First-principles data

With r²SCAN+rVV10, we obtain for a single O-for-B substitution adjacent to adsorbed atomic hydrogen in a monolayer of hexagonal BN in vacuum (remark: the same atoms are lower as another defect; depends on the cell's size; a lower bound, as the guest's own compounds aren't counted; not checked against measurements) a formation energy when neutral (B-rich, with O from O2 gas and H from H2 gas) of 5.31 eV and a formation energy when neutral (N-rich, with O from O2 gas and H from H2 gas) of 2.62 eV.
With DFT-r2SCAN, we obtain for mode I cleavage on (10$\bar{1}$1) in rhombohedral Al$_2$O$_3$ (space group R$\bar{3}$c, #167) (corundum phase, O termination on both faces, interlayer spacing 0.44 Å at the cleavage plane) a density of broken bonds of 27.8 per nm² and a longitudinal elastic stiffness along the plane's normal of 515 GPa.
Calculations on the gas-phase dissociative electron attachment e⁻ + ZrCp2Cl → ZrCpCl + Cp⁻ with r²SCAN-D4//ωB97X-D3(BJ) (remark: not checked against measurements) yield a thermochemical threshold energy at 0 K of 2.59 eV.
Calculations on As-doped 4H-SiC (P6₃mc, 1.56% of Si sites substituted, 7.6×10²⁰ cm⁻³) (neutral dopant in a periodic supercell, quasi-cubic site with 4 C neighbors, undoped r2SCAN lattice parameters, 3m site symmetry, without SOC) with HSE06 on r²SCAN geometries (remark: this method missed its lab check; another form is close in energy, and other methods may prefer it) yield an optical effective mass (undoped host with as many electrons in rigid bands) of 0.412 m_e and a unscreened plasma energy (undoped host with as many electrons in rigid bands) of 1.59 eV.
Calculations on Mg-substituted m-phase ZrO$_2$ (P21/c) with a Mg cation fraction of 3.12% and a compensating O-vacancy fraction of 1.56% (epitaxially strained to the (001) plane of the polar phase at -3% biaxial strain, in its own lowest-energy orientation, single Zr$_{31}$MgO$_{63}$ SQS) with HSE06 on r²SCAN+rVV10 geometries (remark: not checked against measurements) yield a computed band gap (counting any defect levels) of 5.25 eV.
With harmonic transition-state theory on optB88-vdW//rev-vdW-DF2, we obtain for cyclo[CH(CH$_3$)CH$_2$CH$_2$CH$_2$CH$_2$]* + * → cyclo[C(CH$_3$)CH$_2$CH$_2$CH$_2$CH$_2$]* + H* on Al$_3$Sc(111) (Al/Sc-terminated) (remark: the same calculation in rev-vdW-DF2 missed its lab check on barriers) a log10 of the forward rate constant in s⁻¹ (200 °C) of 0.9, a log10 of the forward rate constant in s⁻¹ (300 °C) of 2.8, a log10 of the forward rate constant in s⁻¹ (400 °C) of 4.1, a log10 of the backward rate constant in s⁻¹ (300 °C, per site at unit coverages) of 6.6 and a log10 of the reaction probability per collision from the gas (300 °C) of -8.1.
With LC-ωPBE-D3(BJ)/SMD//B3LYP-D4, we obtain for Ge-Sn bond oxidation in GeSn (modeled as a GeF$_3$-SnH$_3$ cluster) by peracetic acid (PAA) in aqueous solution (3 extra explicit H2O, [etchant] = 1 M, multistep oxidation pathway) (remark: this method missed its lab check; the change with temperature is unreliable) a log10 of the Eyring rate per bond in s⁻¹ (80 °C, 1 mol/L of etchant) of -4.5.
Calculations on individual K atom on a free-standing 1H-WSe$_2$ monolayer in which O occupies one Se site of the upper Se plane (at the highest point of the minimum-energy path through the sheet) with r²SCAN+rVV10 yield a shortest K-Se distance of 2.63 Å and a deformation energy of the sheet of 6.52 eV.
Calculations on one He atom in ZrSiO$_4$ glass (static, min.-energy site, 1 cell, d(center–nearest atom) = 2.86 Å in pristine glass, min. contact d(He···O) = 2.87 Å) with r²SCAN+rVV10 (remark: a learned potential made the glass) yield a harmonic wavenumber of the guest with the glass held still (highest mode) of 150 cm-1, a harmonic wavenumber of the guest with the glass held still (2nd highest mode) of 130 cm-1 and a harmonic wavenumber of the guest with the glass held still (3rd highest mode) of 90 cm-1.
With DFT-PBEsol, we obtain for strontium-doped Hf$_{0.5}$Zr$_{0.5}$O$_2$ in the polar Pca2_1 phase, Sr on 6.25% of cation sites with compensating V_O on 3.12% of O sites ((001) thin film under -2% epitaxial strain, equal biaxial, one Hf$_{15}$Zr$_{15}$Sr$_2$O$_{62}$ SQS supercell, single-domain, Cartesian 1 along the longest lattice vector of the polar cell, 3 along +P with fluorite as the zero of polarization) (remark: not checked against measurements) an elastic constant C44 of 84 GPa, an elastic constant C55 of 81 GPa and an elastic constant C66 of 113 GPa.
With CCSD(T)//ωB97X-D3(BJ), we obtain for the gas-phase dissociative ionization e⁻ + SbMe → Sb⁺ + CH3 + 2 e⁻ (remark: not checked against measurements; an atom's spin-orbit lowering may be too small) a thermochemical threshold energy at 0 K of 10.68 eV.
Calculations on HF-induced splitting of Si(OSiH$_3$)F$_2$-OSiH$_3$ (SiO$_2$ model cluster) at its Si–O bond with H$_3$O⁺ as co-reactant under aqueous conditions (reactants plus 3 explicit H2O, preformed etchant complex conc. 1 M, associative mechanism) with ωB97M-V/SMD//B3LYP-D4 (remark: this method missed its lab check) yield a Gibbs energy of the reactant complex relative to the separated reactants (25 °C) of 36.3 kJ/mol, a Gibbs energy of the first transition state relative to the separated reactants (Si-F forms and H transfer, 25 °C) of 47.5 kJ/mol, a Gibbs energy of the first intermediate relative to the separated reactants (adduct, 25 °C) of 40.4 kJ/mol, a Gibbs energy of the second transition state relative to the separated reactants (H transfer, 25 °C) of 43.0 kJ/mol, a Gibbs energy of the second intermediate relative to the separated reactants (adduct, 25 °C) of 41.4 kJ/mol and a Gibbs energy of the third transition state relative to the separated reactants (Si-O breaks, 25 °C) of 43.8 kJ/mol.
With r²SCAN-D4//ωB97X-D3(BJ), we obtain for the gas-phase oxidative addition CuCl + CH3OH → CuH(CH3O)Cl (remark: the same calculation in ωB97M-V missed its lab check on transition metals' reaction enthalpies; a species has a lower, rearranged form; a species is a high-lying triplet, not what would really form) a reaction enthalpy at 298 K of 112.5 kJ/mol.
With r²SCAN+rVV10, we obtain for the etch step (*Ge)(*GeH)(*Si)SiF + HF(g) → (*GeH)(*Si)SiF2 + *GeH (HF breaking the Si-Ge back bond) on (2×1) Si$_{0.5}$Ge$_{0.5}$(100) with one hydrogen atom chemisorbed on each atom of the surface dimers (reacting Si initially bonded to F (1.61 Å), Si (2.36 Å), Ge (2.39 Å) and Ge (2.46 Å), breaking the 2.39 Å bond, cell area 1.22 nm²) (remark: this method missed its lab check on barriers; one random arrangement of the alloy) an activation barrier (from the adsorbed state) of 1.46 eV, a transition-state energy (relative to the separated reactants) of 1.07 eV and a reverse barrier of 1.77 eV.
Calculations on the gas-phase dissociative ionization e⁻ + AsHMe → AsMe + H⁺ + 2 e⁻ with r²SCAN-D4//ωB97X-D3(BJ) (remark: not checked against measurements) yield a thermochemical threshold energy at 0 K of 16.48 eV.
With DFT-HSE06, we obtain for H_i close to the Si(001)–Si$_4$O$_5$N$_2$ boundary (1.9 Å into the amorphous Si4O5N2 from interface 2, bonded to 1 N at charge +1, bonded to 1 Si at charge -1, Fermi level at the VBM of Si, against H2 molecules) (remark: one site in one model; its depth differs with its charge; not checked against measurements) a formation energy (charge -1) of 1.95 eV.